First-principles data

According to DFT-r2SCAN, the (11-20) surface plane of Ba2 Ga3 Si1 in P-6m2 (6.5 Å film) has a specific surface energy of 0.8 J/m2. At the MACE-MPA-0 (machine-learned potential) level, the (0 0 1) surface plane of In6 Sc5 Ti1 in Immm (6.6 Å film) shows a specific surface energy of 1.0 J/m2. According to HSEsol, the (10-10) surface plane of In5 Sr1 in P6/mmm (13.4 Å film) (remark: doubtful: it includes the strain energy of another functional's geometry) has a specific surface energy of 0.8 J/m2. At the WC level, the (0 1 0) surface plane of Te in P212121 (17.0 Å film) (remark: doubtful: it includes the strain energy of another functional's geometry) shows a specific surface energy of 0.2 J/m2. At the DFT-r2SCAN level, the (1 1 0) surface plane of ordered Zr0.6Ti0.4N in I4/mmm (8.9 Å film) shows a specific surface energy of 1.5 J/m2. At the DFT-PBEsol level, the (1 0 1) surface plane of Mn5 Nb4 Zr1 in P4/mmm (6.0 Å film) shows a specific surface energy of 3.0 J/m2. According to DFT-r2SCAN, the (11-20) surface plane of ordered Li3As0.5Sb0.5 in P-6m2 (4.5 Å film) has a specific surface energy of 0.5 J/m2. According to DFT-r2SCAN, the (0 0 1) surface plane of S1 Sn1 in P4/nmm (11.8 Å film) has a specific surface energy of 0.1 J/m2.